Simulation summary

| Formula | Case | Theory | Remark | Enthalpy at 298 K relative to the separated reactants [kJ/mol] |
|---|---|---|---|---|
| reactant complex (RC) of the oxidative addition Ru(CO)₄(g) + HI(g) → RuHI(CO)₄(g) | calculated as a singlet | PW6B95-D3(BJ)//ωB97X-D3(BJ) | not checked against measurements | -44.0 |